| Crystal | Case | Method | Remark | Result |
|---|---|---|---|---|
| Al(CH3)2Cl + SiHCl3 → Al(SiCl3)(CH3)2 + HCl (silylation, gas phase) | - | r2SCAN-D4//ωB97X-D3(BJ) | not checked against measurements; the saddle lies below the separated products | singlet TS enthalpy relative to isolated reactants (T = 298 K) 135.3 kJ mol⁻¹ |
| gas-phase reaction Co(EtCp)2 + HF → Co(EtCp)F + EtCpH | - | r2SCAN-D4//PBE0-D3(BJ) | not checked against measurements; the saddle lies below the separated products; a ground state's spin is unsure; the products need a change of spin; the barrier from the reactants' complex may be much higher | H_TS − ΣH(separated reactants) at 298 K, one step 64.3 kJ mol⁻¹ |
| gas-phase reaction SiMe3(OEt) + H2O → SiMe3(OH) + EtOH | - | CCSD(T)//PBE0-D3(BJ) | not checked against measurements; the barrier from the reactants' complex may be much higher | H_TS − ΣH(separated reactants) at 298 K, one step 125.5 kJ mol⁻¹ |
| gas-phase reaction Ru(EtCp)(dmpd) + NH3 → Ru(EtCp)(NH2) + Hdmpd | dmpd: 2,4-dimethylpentadienyl | ωB97M-V//PBE0-D3(BJ) | not checked against measurements; the saddle lies below the separated products; the barrier from the reactants' complex may be much higher | H_TS − ΣH(separated reactants) at 298 K, one step 109.5 kJ mol⁻¹; Gibbs free energy of activation at 298 K and 1 bar (one step, relative to separated reactants) 157 kJ mol⁻¹; Gibbs free energy of activation at 500 K and 1 bar (one step, relative to separated reactants) 191 kJ mol⁻¹; Gibbs free energy of activation at 700 K and 1 bar (one step, relative to separated reactants) 223 kJ mol⁻¹ |